Calculated properties

[transition-state theory with Eckart tunneling on PBE0-D3(BJ)//ωB97X-D3(BJ)] the gas-phase protolysis CoCp2 + HI → CoCpI + CpH (remark: the same calculation in ωB97M-V missed its lab check on rates; needs a change of spin, so may be far slower): log₁₀(k∞/cm³ molecule⁻¹ s⁻¹) at 100 °C for the quartet pathway = -18.7, log₁₀(k∞/cm³ molecule⁻¹ s⁻¹) at 200 °C for the quartet pathway = -17.4, log₁₀(k∞/cm³ molecule⁻¹ s⁻¹) at 300 °C for the quartet pathway = -16.5, log₁₀(k∞/cm³ molecule⁻¹ s⁻¹) at 400 °C for the quartet pathway = -15.8
[transition-state theory with Eckart tunneling on ωB97M-V//ωB97X-D3(BJ)] Pt(CH3)2 + N2O → PtO(CH3)2 + N2 (O transfer, gas phase) (remark: this method missed its lab check on rates): log10 of the high-pressure-limit rate constant (cm³ molecule⁻¹ s⁻¹) at 100 °C = -27.7, log10 of the high-pressure-limit rate constant (cm³ molecule⁻¹ s⁻¹) at 200 °C = -24.5, log10 of the high-pressure-limit rate constant (cm³ molecule⁻¹ s⁻¹) at 300 °C = -22.4, log10 of the high-pressure-limit rate constant (cm³ molecule⁻¹ s⁻¹) at 400 °C = -20.9
[transition-state theory with Eckart tunneling on CCSD(T)//ωB97X-D3(BJ)] the gas-phase ligand exchange HfI4 + SiH2Cl2 → HfClI3 + SiH2ClI (remark: not checked against measurements; its basis overbinds saddles with such heavy atoms, so the barrier is probably too low): log10 of the high-pressure-limit rate constant (cm³ molecule⁻¹ s⁻¹) at 100 °C = -26.5, log10 of the high-pressure-limit rate constant (cm³ molecule⁻¹ s⁻¹) at 200 °C = -23.9, log10 of the high-pressure-limit rate constant (cm³ molecule⁻¹ s⁻¹) at 300 °C = -22.3, log10 of the high-pressure-limit rate constant (cm³ molecule⁻¹ s⁻¹) at 400 °C = -21.1
[transition-state theory with Eckart tunneling on ωB97M-V//ωB97X-D3(BJ)] gas-phase oxidative addition CoCp(CO) + H2 → CoH2Cp(CO) (remark: this method missed its lab check on rates; needs a change of spin, so may be far slower; overstated, as the saddle lies below the reactants; may be far slower at low pressure; a path in another spin may be far faster): base-10 logarithm of the bimolecular rate constant in cm³ molecule⁻¹ s⁻¹ for the singlet path at 100 °C in the high-pressure limit = -11.7, base-10 logarithm of the bimolecular rate constant in cm³ molecule⁻¹ s⁻¹ for the singlet path at 200 °C in the high-pressure limit = -12.0, base-10 logarithm of the bimolecular rate constant in cm³ molecule⁻¹ s⁻¹ for the singlet path at 300 °C in the high-pressure limit = -12.2, base-10 logarithm of the bimolecular rate constant in cm³ molecule⁻¹ s⁻¹ for the singlet path at 400 °C in the high-pressure limit = -12.3
[transition-state theory with Eckart tunneling on r²SCAN-D4//ωB97X-D3(BJ) (ωB97X-V for some structures)] the gas-phase ligand exchange WF6 + AlI3 → WF5I + AlFI2 (remark: not checked against measurements; part of the path wasn't followed, so the barrier may be higher): log10 of the high-pressure-limit rate constant (cm³ molecule⁻¹ s⁻¹) at 100 °C = -17.9, log10 of the high-pressure-limit rate constant (cm³ molecule⁻¹ s⁻¹) at 200 °C = -17.2, log10 of the high-pressure-limit rate constant (cm³ molecule⁻¹ s⁻¹) at 300 °C = -16.7, log10 of the high-pressure-limit rate constant (cm³ molecule⁻¹ s⁻¹) at 400 °C = -16.3
[transition-state theory with Eckart tunneling on r²SCAN-D4//ωB97X-D3(BJ) (ωB97X-V for some structures)] MoCl5 + SiH4 → Mo(SiH3)Cl4 + HCl (silylation, gas phase) (remark: not checked against measurements): log10 of the high-pressure-limit rate constant (cm³ molecule⁻¹ s⁻¹) at 100 °C = -24.5, log10 of the high-pressure-limit rate constant (cm³ molecule⁻¹ s⁻¹) at 200 °C = -22.1, log10 of the high-pressure-limit rate constant (cm³ molecule⁻¹ s⁻¹) at 300 °C = -20.5, log10 of the high-pressure-limit rate constant (cm³ molecule⁻¹ s⁻¹) at 400 °C = -19.3
[transition-state theory with Eckart tunneling on ωB97M-V//ωB97X-D3(BJ)] In(CH3)3 + SiHCl3 → In(SiCl3)(CH3)2 + CH4 (silylation, gas phase) (remark: not checked against measurements): log10 of the high-pressure-limit rate constant (cm³ molecule⁻¹ s⁻¹) at 100 °C = -33.2, log10 of the high-pressure-limit rate constant (cm³ molecule⁻¹ s⁻¹) at 200 °C = -29.5, log10 of the high-pressure-limit rate constant (cm³ molecule⁻¹ s⁻¹) at 300 °C = -27.0, log10 of the high-pressure-limit rate constant (cm³ molecule⁻¹ s⁻¹) at 400 °C = -25.2
[transition-state theory with Eckart tunneling on PBE0-D3(BJ)//ωB97X-D3(BJ)] protonolysis channel of the gas-phase TiI4 + (CH3)2NNH2 reaction leading to Ti(CH3N(CH3)NH)I3 + HI (remark: the same calculation in ωB97M-V missed its lab check on rates; overstated, as the saddle lies below the reactants): log10 of the high-pressure-limit rate constant (cm³ molecule⁻¹ s⁻¹) at 100 °C = -13.9, log10 of the high-pressure-limit rate constant (cm³ molecule⁻¹ s⁻¹) at 200 °C = -14.2, log10 of the high-pressure-limit rate constant (cm³ molecule⁻¹ s⁻¹) at 300 °C = -14.4, log10 of the high-pressure-limit rate constant (cm³ molecule⁻¹ s⁻¹) at 400 °C = -14.5